DFT results

antiparallel bilayer CdI₂ sliding from AbC AcB to AbC BaC stacking, stacking notation starts at the bottom, capitals mark anions by rev-vdW-DF2 (remark: not checked against measurements; sensitive to the choice of valence shells) => binding energy per area between adjacent layers 12.87 meV/Å², energy barrier to lateral sliding of the layers 17.44 meV per unit cell, area-normalised energy barrier to interlayer sliding 1.118 meV/Å², critical shear stress for interlayer sliding 230 MPa
V_O with added F near the a-Al₂O₃/a-SiO₂ interface, in the amorphous Al₂O₃, 2.1 Å away from interface 1 by HSE (remark: one site in one model; an unsure charge correction; a lower structure may be missing; not checked against measurements) => ΔE_pass relative to F₂ molecules, E_F at mid-gap of a-Al₂O₃ (negative = exothermic) -4.65 eV, ΔE of the reaction defect + HF → passivated defect + 1/2 H₂ at E_F = midgap of amorphous Al₂O₃ (ΔE < 0 exothermic) -1.75 eV
perovskite BaTiO₃ with 4 Ba replaced by La and 4 Ti by Sc in a supercell of 8 formula units, Cc structure, single quasi-random supercell, no applied stress, pseudo-cubic axes a, b, c from shortest to longest by LDA (remark: the same calculation in r2SCAN+rVV10 missed its lab check; the cell is polar, so this may be a frozen ferroelectric's response) => a-axis soft-mode frequency 146 1/cm, frequency of the soft mode polarized along b 146 1/cm, soft-mode frequency ω_s in the c direction 78 1/cm, fractional soft-mode contribution to ε_ion along a 0.11, soft-mode fraction of the ionic dielectric constant along b 0.11, ratio of the soft-mode dielectric strength to the ionic permittivity along c 0.15
dissociation of adsorbed BH₃ to adsorbed BH₂ and H on Ir(111) with 3.1 preadsorbed acetylacetonate ligands per nm², 1.61 nm² cell, acac: acetylacetonate by RPBE//rev-vdW-DF2 (remark: the layer rearranges into a lower form than its reference; an adsorbed state may be short-lived; the layer has a lower arrangement that the search missed; the search may have missed a lower arrangement of the layer; no saddle was found on the path; further bonds break past the saddle; the top lies below the separated reactants or products) => height of the proposed path's energy maximum above the individually adsorbed products -0.35 eV
amorphous In-Zn oxide (In:Zn = 1:1), O atom (of a hydroxyl; neighbours Zn at 2.06 Å (which has 5 O), Zn at 2.14 Å (6 O), In at 2.18 Å (6 O); H at 0.972 Å; 0.97 Å from the defect) at interstitial H (charge +1; as a hydroxyl; nearest metals Zn at 2.5 Å, Zn at 2.5 Å, Zn at 2.5 Å, In at 2.7 Å and In at 2.8 Å), 1 eV broadening, energy scale calibrated to ZnO's measured peak by r2SCAN with a full core hole (remark: such values missed their lab check; a learned potential made the glass; includes a lasting rearrangement of the glass) => O K-edge absorption onset at a cross section of 0.25 Mb 533.54 eV, O K-edge XAS centroid (528–548 eV) 539.46 eV, photon energy of the 1st of 2 absorption maxima at the oxygen K edge 536.9 eV, O K-edge absorption peak energy (2nd of 2 peaks) 539.6 eV
interstitial H in amorphous Al-Sn-Zn oxide (Al:Sn:Zn = 1:2:4), mean over 5 sites with 2 Zn around the site, Fermi level at the conduction band minimum, against ½H2 by HSE (remark: a learned potential made the glass; not checked against measurements) => energy of formation at charge -1, taking only the hydride form for charge -1 0.85 eV
SiGe (F-43m) with Tl on 1.56% of the Si sites (3.7×10²⁰ cm⁻³), ordered alloy, periodic array of neutral dopants, at the undoped r2SCAN lattice, no spin-orbit coupling by r²SCAN (remark: the same calculation in HSE06 missed its lab check) => theoretical hole-induced band gap change in the pristine host (jellium model, equal carrier density) 0.008 eV, Drude effective mass of the pure host with as many valence-band holes on a homogeneous negative background 0.299 m_e, unscreened plasma energy E_p of the host crystal with the same hole density compensated by jellium instead of dopant ions 1.30 eV
hydrogen-terminated Si(111) surface, neutral S atom on Si's site, 1.15 nm² simulation cell by rev-vdW-DF2//r2SCAN+rVV10 (remark: r2SCAN+rVV10 missed its lab check; the dopant has lost some of that site's bonds) => E_seg(8→1) (negative = favourable) -0.20 eV, E_seg(8→4) (negative = favourable) 0.02 eV
Mo₂C (space group Pbcn), In at the C position by RPBE on r2SCAN geometries (remark: not checked against measurements) => heat of solution of indium (references: bulk In, diamond-phase carbon) 7.82 eV
the aqueous cleavage of the Si-O bond of SiF3-OTi(OH)3 (a cluster model of a silicate of Ti) by HF, 3 further explicit waters, etchant at 1 mol/L, associative path by r2SCAN-D4/SMD//B3LYP-D4 (remark: this method missed its lab check; includes the metal's uptake of water; the metal may hold too few waters; forms with a further bridge, which can be much lower, were left out) => relative free energy ΔG of the adduct INT3 at 25 °C with the separated reactants as reference -12.6 kJ/mol, ΔG of adduct intermediate IM4 with respect to the separate reactants at 25 °C 0.7 kJ/mol, Gibbs free energy of the fifth transition state (Si–O bond cleavage) relative to the separated reactants at 25 °C 6.9 kJ/mol, product-complex free energy at 25 °C, referenced to the free reactants -13.3 kJ/mol
wurtzite GaN, O–vacancy complex (O_N–V_Ga), total magnetization (μB): 1 for q = +1, 2 for q = 0 by HSE (remark: the spin is unsure; may be a broken-symmetry spin state; the carrier changes its orbital on the way; such barriers missed their lab check, and real ones can be far lower) => Marcus barrier for hole capture in charge state 0 0.05 eV
bare Pt(111), ordered monolayer of the alkyne C10H18 (R-C≡CH → RCC* + ½ H2, R = octyl), 4.28 molecules per nm², 2 per cell by optB88-vdW on rev-vdW-DF2 geometries (remark: not checked against measurements) => per-molecule reaction energy ΔE_r (from the uncoated surface and gaseous reactant, ΔE_r < 0 favorable) -1.86 eV
low-cristobalite SiO₂(101) (single-silanol coverage: 4.9 nm⁻²), loss peak (mostly the O-H stretch of weakly hydrogen-bonded OH bonded to Si; the lower in wavenumber of 2 such) in the infrared difference spectrum (after less before, reacting groups only, field normal to the surface, 20 cm-1 line width) of the step O-H* + InMe3 → O-InMe2* + CH4, slab model with a cell area of 1.6 nm² by r2SCAN+rVV10 (remark: not checked against measurements; the product may have lower forms) => magnitude of the negative IR difference peak per cell, as the intensity of one line of equal height 18 km/mol
clean GaAs(110), Hf atom (bonded to 4 N, and to As of the surface) of intact adsorbed Hf(NMe2)4, adsorbed at a surface density of 0.74 × 10¹⁴ per cm² by r2SCAN ΔSCF on r2SCAN+rVV10 geometries (remark: its lab check passed, but had no case like this; its calibration, in a metal, may not carry over; less sure for a transition metal in a compound) => Hf 4f7/2 core-level binding energy (CLBE, from the surface's pre-adsorption vacuum level, aligned to one measured peak) 20.97 eV
MgO (space group Fm-3m), N–N complex (N_O–N_O), charge +2, spin 1, about D2h symmetry, nucleus: Mg with 5 O at 2.03 to 2.11 Å and 1 N at 2.34 Å, 2.34 Å from the atom with the most spin, mean of 4 alike by DD-PBE0 on HSE06 geometries => ²⁵Mg quadrupolar coupling constant C_Q 4.52 MHz, Voronoi spin population of the atom 0.025 electrons
clean Au(111), ordered monolayer of the carboxylic acid C3H6O2 (R-COOH → RCOO* + ½ H2, R = ethyl), coverage 3.92 molecules nm⁻², 2 per surface cell by r2SCAN+rVV10 on rev-vdW-DF2 geometries (remark: not checked against measurements; without the herringbone reconstruction) => per-molecule reaction energy ΔE_r (from the uncoated surface and gaseous reactant, ΔE_r < 0 favorable) 0.05 eV, work function of the surface without the monolayer 5.30 eV
surface reaction Mo(PF₃)₆_ads → Mo(PF₃)₅_ads + PF₃_ads on Mo(110) with an I precoverage of 3.4 × 10¹⁴ atoms/cm², periodic surface cell of 1.75 square nanometres by r2SCAN+rVV10//rev-vdW-DF2 (remark: the same calculation in rev-vdW-DF2 missed its lab check on clean surfaces' barriers; a ligand is bound by another atom than usual; the barrier may be too high, as the path starts above the reactants' lowest state; only an estimate, as no saddle converged) => forward activation barrier from the adsorbed reactant 2.17 eV
the fourth transition state in the aqueous cleavage of the Zr-O bond of Zr(OH)3-OZr(OH)3 (a cluster model of ZrO2) by HF, 4 further explicit waters, etchant at 1 mol/L, a path on which the metal first binds the new group; at this point: Zr-O breaks by ωB97M-V/SMD//B3LYP-D4 => Wiberg index of the scissile Zr–O bond to the leaving group 0.12, partial charge on the central Zr from IAO population analysis 1.79 e, IAO charge on the leaving O -0.70 e
initially clean Si(100)-p(2×2) with buckled dimers after adsorption of 6.8 I atoms per nm², reaction HI(g) → I(surface) + 1/2 H2(g), in-plane supercell area: 1.18 nm2 by HSE06//r2SCAN+rVV10 (remark: r2SCAN+rVV10 missed its lab check on metals) => average ΔE of reaction over the coverage range from zero to the present coverage -1.59 eV
Ir(Me-amd)(CO) adsorbed on Si-terminated IrSi(011) (axes b < a < c) precovered with 15.3 Si per nm², 1.57 nm² cell, Me-amd: N,N'-dimethylacetamidinate by rev-vdW-DF2 (remark: the surface itself rearranges; the layer is metastable) => minimum bond length from adsorbed-species iridium to surface silicon 2.39 Å, minimum bond length from adsorbed-species nitrogen to surface silicon 1.81 Å, longest C-N bond length in the adsorbate 1.47 Å, r(C–C) within the adsorbate 1.50 Å, iridium–nitrogen bond length in the adsorbate 2.18 Å, iridium–carbon bond length in the adsorbate 1.90 Å
rutile GeO₂ (space group P4₂/mnm), Hg at the Ge position, total magnetization (μB): 0 for q = +2, 1 for q = +1 by HSE (remark: such values missed their lab check) => Franck–Condon relaxation energy in charge state +2 after a vertical transition from charge state +1 0.78 eV, Huang-Rhys parameter for charge state +2, from the relaxed geometry of charge state +1 11, effective mode energy in charge state +2, one-dimensional +2/+1 configuration coordinate 59 meV, Franck–Condon relaxation energy in charge state +1 after a vertical transition from charge state +2 0.90 eV, Huang-Rhys parameter for charge state +1, from the relaxed geometry of charge state +2 13, effective mode energy in charge state +1, one-dimensional +2/+1 configuration coordinate 63 meV
amorphous In-Zn mixed oxide with a molar In-to-Zn ratio of 1:2, In atom (bonded to 6 O; 3.61 Å from the defect) at an O vacancy (charge +2; the missing O was bonded to 1 In and 3 Zn; nearest metals Zn at 1.6 Å, Zn at 2.2 Å, Zn at 2.2 Å, In at 3.2 Å and In at 3.3 Å) by LAK on r2SCAN geometries (remark: such values missed their lab check, which had only other elements; a learned potential made the glass; includes a lasting rearrangement of the glass) => C_Q(¹¹⁵In) -118 MHz
amorphous Ga-Zn oxide (Ga:Zn = 2:1), O atom (neighbours Ga at 1.90 Å (which has 4 O), Ga at 1.90 Å (4 O), Ga at 1.95 Å (4 O); 2.37 Å from the defect) at an O vacancy (charge +2; the missing O was bonded to 2 Ga and 2 Zn; nearest metals Ga at 2.2 Å, Zn at 2.4 Å, Ga at 2.4 Å, Zn at 2.7 Å and Zn at 2.8 Å) by LAK ΔSCF on r2SCAN geometries (remark: not checked against measurements; a learned potential made the glass; without the cell's charged background, about 0.2 eV higher per unit of positive charge) => O 1s chemical shift in binding energy, referenced to the average of all O sites in the defect-free film 0.60 eV
amorphous In-Ga mixed oxide with a molar In-to-Ga ratio of 2:1, O atom (neighbours Ga at 1.84 Å (which has 4 O), In at 2.14 Å (6 O), In at 2.15 Å (5 O)), quenched sample no. 3, free of defects, convolved with a 1 eV broadening function, energies calibrated on the observed peak of ZnO by r2SCAN with half a core hole (remark: such values missed their lab check; a learned potential made the glass) => O K-edge absorption onset at a cross section of 0.25 Mb 531.95 eV, O K-edge XAS centroid (528–548 eV) 538.49 eV, photon energy of the 1st of 3 absorption maxima at the oxygen K edge 534.5 eV, O K-edge absorption peak energy (2nd of 3 peaks) 536.7 eV, E_peak (O K-edge absorption, peak 3 of 3) 540.3 eV
HfZrO₄ (space group Pc), Y–H complex (Y_Zr–Hᵢ), polar orthorhombic phase, Hf and Zr in alternate (001) planes, charge +1, spin 1/2, about C1 symmetry, nucleus: Hf with 7 O at 2.05 to 2.22 Å, 2.15 Å from the atom with the most spin by r2SCAN on HSE06 geometries (remark: a lower, rearranged state exists; the isotropic part lacks core polarization) => isotropic hyperfine coupling constant of ¹⁷⁷Hf -20.5 MHz, ¹⁷⁷Hf dipolar HFC A_dip (A∥ = A_iso + 2A_dip) 0.59 MHz
amorphous Ga-Zn mixed oxide with a molar Ga-to-Zn ratio of 1:2, Ga atom (with a share of the trapped electrons; neighbours O at 1.89, 1.90 and 1.95 Å; nearest metal Zn at 2.34 Å; 1.94 Å from the defect) at an O vacancy (charge 0; the missing O was bonded to 2 Ga and 1 Zn; nearest metals Zn at 1.5 Å, Ga at 1.9 Å, Ga at 2.4 Å, Ga at 2.9 Å and Zn at 3.2 Å) by LAK ΔSCF on r2SCAN geometries (remark: not checked against measurements; a learned potential made the glass; includes a lasting rearrangement of the glass) => Ga 2p chemical shift in binding energy, referenced to the average of all Ga sites in the defect-free film -1.02 eV
the aqueous oxidation of the Si-Si bond of Si(SiH3)2F-SiH3 (a cluster model of silicon) by H2O2 with NH3, 3 further explicit waters, etchant at 1 mol/L, its parts already together, multistep oxidation by ωB97M-V/SMD//B3LYP-D4 (remark: this method missed its lab check) => free energy of the pre-reaction complex with respect to the isolated reactants at 25 °C 22.6 kJ/mol, free energy of the adduct intermediate relative to the isolated reactants at 25 °C 1.9 kJ/mol, ΔG(25 °C) for separated reactants → TS2 (Si–Si and O–O cleavage with Si–O formation and H transfer) 33.3 kJ/mol, product-complex free energy at 25 °C, referenced to the free reactants -499.5 kJ/mol
amorphous In-Ga-Zn oxide (In:Ga:Zn = 1:4:1), Ga atom (bonded to 4 O at 1.79 to 2.00 Å), defect-free, quenched sample 3 by r2SCAN with semicore states (remark: such values missed their lab check; a learned potential made the glass) => ⁷¹Ga quadrupole coupling constant (C_Q) 30.3 MHz
Pt_2 cluster on a 1T-PtSe₂ monolayer, no chemical reaction with the support by r2SCAN+rVV10 (remark: this method missed its lab check; rests on an intact structure that is metastable against reacting with the surface) => energy of the heaped or upright form relative to the flat-lying form 1.04 eV
TiN(100) surface with one top-plane N atom replaced by Ga, Ga does not stay on-site when relaxed by rev-vdW-DF2 (remark: run without spin, though it may be magnetic) => signed vertical distance of Ga above the clean slab's top atoms 1.30 Å, distance of Ga from the ideal lattice position 1.30 Å, shortest d(Ga–Ti) 2.64 Å, Bader charge of the gallium atom -0.83 e, maximum host-atom displacement Δr_max 0.14 Å
reaction Hf(CH3)(NH2)Cp2* → Hf(NH2)Cp2* + CH3* on Hf/N-terminated HfN(100) by RPBE//rev-vdW-DF2 => forward activation barrier from the adsorbed reactant 0.60 eV
Cl_i defect in amorphous In-Ga-Zn oxide, cation ratio In:Ga:Zn = 1:2:1, where at charge -1 it settles as chloride, Cl forming a 2.30 Å bond to Zn and a 2.82 Å bond to In, Fermi level at the bottom of the conduction band, ½Cl₂ as the reference state by HSE06 (relaxed in HSE06) (remark: a learned potential made the glass; not checked against measurements; one site in one model) => defect formation energy E^f[X^q] for q = -1 -0.11 eV